formula; space group; functional; incompressibility [GPa]
triclinic Zn₂CdHg₃O₆; P1, #1; MACE-MPA-0+D3(BJ) (machine-learned potential); 101